formula & symmetry & case & expt. & method & remark & result \\
\hline
Fe11Co5 & P4/mmm & neutral Co vacancy (site 2 of 3), 32-atom cell & - & r²SCAN & - & density of states N(E) averaged over approximately EF ± 0.4 eV 0.431 states/eV per atom; near-EF spin polarization -39.71 %; net spin magnetic moment per cell 75.5 μB; largest atomic spin magnetic moment 2.976 μB \\
Nb5TaC6 & P-3m1 & Si dopant on a C site (site 3 of 3), site fraction 1/24 & - & r²SCAN+SOC & - & density of states N(E) averaged over approximately EF ± 0.4 eV 0.336 states/eV per atom \\
Ag2Au2Sr & I4/mmm & Pd dopant on an Ag site, site fraction 1/10 & - & LDA & - & density of states N(E) averaged over approximately EF ± 0.4 eV 0.323 states/eV per atom \\
B8 AlP & - & Sn dopant on a P site, site fraction 1/18 & - & mBEEF & - & density of states N(E) averaged over approximately EF ± 0.4 eV 0.170 states/eV per atom \\
GaCuCa4 & I422 & neutral O interstitial defect, supercell of 24 atoms & - & HSEsol & - & density of states N(E) averaged over approximately EF ± 0.4 eV 0.631 states/eV per atom \\
Sn3BeRu8Cr4 & Pm-3m & - & - & LDA & not the ground state & density of states N(E) averaged over approximately EF ± 0.4 eV 0.746 states/eV per atom; near-EF spin polarization 78.27 %; modulus of rigidity (Hill average) 100.3 GPa; Young's modulus E in the Hill approximation 266.5 GPa; maximum phonon frequency at Γ (simulation cell) 383.4 cm⁻¹; largest atomic spin magnetic moment 2.364 μB \\
PtIr3Y2Si4 & P-4m2 & neutral Y vacancy, supercell of 30 atoms & - & r²SCAN+D3(BJ) & - & density of states N(E) averaged over approximately EF ± 0.4 eV 0.450 states/eV per atom \\
AlFe3 & Fm-3m & Ga dopant on an Al site, site fraction 1/8 & - & r²SCAN & - & density of states N(E) averaged over approximately EF ± 0.4 eV 0.757 states/eV per atom; near-EF spin polarization -54.30 %; net spin magnetic moment per cell 59.22 μB; largest atomic spin magnetic moment 2.645 μB \\
Al10Ba7 & R-3m & - & - & GGA-PBEsol & - & density of states N(E) averaged over approximately EF ± 0.4 eV 0.503 states/eV per atom \\
SnRh2Cr & I4/mmm & - & - & LDA+SOC & - & density of states N(E) averaged over approximately EF ± 0.4 eV 0.650 states/eV per atom; largest atomic spin magnetic moment 2.540 μB; largest single-atom μ_orb (magnitude) 0.001 μB \\
Al5W & C2/c & Hf dopant on a W site, site fraction 1/6 & - & r²SCAN+SOC & - & density of states N(E) averaged over approximately EF ± 0.4 eV 0.228 states/eV per atom \\
PtYSi & Pnma & neutral Pt vacancy, supercell of 24 atoms & - & rev-vdW-DF2 & - & density of states N(E) averaged over approximately EF ± 0.4 eV 0.448 states/eV per atom \\
Th7Te12 & P-6 & neutral Te vacancy (site 3 of 4), supercell of 38 atoms & - & MGGAC & - & density of states N(E) averaged over approximately EF ± 0.4 eV 0.384 states/eV per atom \\
RuY6Sb2 & P-62m & - & - & r²SCAN & - & density of states N(E) averaged over approximately EF ± 0.4 eV 0.930 states/eV per atom \\
Zn7Cu2La3 & C2/m & - & - & GGA-PBEsol & doubtful: it relaxed to a cell whose proportions differ from the given one's by over 8% & density of states N(E) averaged over approximately EF ± 0.4 eV 0.617 states/eV per atom; modulus of rigidity (Hill average) 26.51 GPa; Young's modulus E in the Hill approximation 71.39 GPa; elastic stiffness coefficient c11 112.5 GPa; elastic stiffness coefficient c12 57.53 GPa; elastic stiffness coefficient c13 60.55 GPa \\
C15 Fe2Zr & Fd-3m & - & ordered moment = 1.56 μB (MgCu2 type, for Fe) & GGA-PBEsol & - & density of states N(E) averaged over approximately EF ± 0.4 eV 0.972 states/eV per atom; near-EF spin polarization -17.69 %; largest atomic spin magnetic moment 1.727 μB \\